Q: What does PBE+D3(BJ) give for neutral As on the Sn site in rock-salt SnAs (32-atom supercell)?
A: The average DOS within approximately ±0.4 eV of the Fermi level is 0.361 states/eV per atom.

Task: estimate the PBEsol result for a neutral Co vacancy in RuCoAl2 in P4/mmm (32-atom cell).
Answer: average DOS within approximately ±0.4 eV of the Fermi level 0.634 states/eV per atom

Q: What does PBEsol give for Hf2CO in R-3m?
A: The average DOS within approximately ±0.4 eV of the Fermi level is 0.273 states/eV per atom, the Voigt–Reuss–Hill shear modulus is 121.5 GPa, the Hill-averaged Young's modulus is 308.8 GPa, the single-crystal elastic constant C11 is 400.8 GPa, the single-crystal elastic constant C12 is 148.2 GPa and the single-crystal elastic constant C13 is 145.8 GPa.

Task: estimate the revPBE result for a neutral vacant In site in intermetallic InGa2Bi3 in #156 (24-atom supercell) (remark: doubtful).
Answer: average DOS within approximately ±0.4 eV of the Fermi level 0.382 states/eV per atom